First-principles data

| formula | space group | theory | result |
|---|---|---|---|
| rhombohedral Mg12IrIn6 | R-3 | DFT-r2SCAN | DOS at E_F with SOC 0.32 per eV per atom |
| orthorhombic MgCu2In2 | Pmmn | DFT-r2SCAN | ħω_p 7.00 eV; r.m.s. Fermi speed 11.9 ×10⁵ m/s; bulk resistivity × electron mean free path 12.3 ×10⁻¹⁶ Ω m²; lowest plasma frequency ω_p 5.60 eV; largest principal plasma frequency 7.90 eV; ρλ product along the best axis 9.74 ×10⁻¹⁶ Ω m² |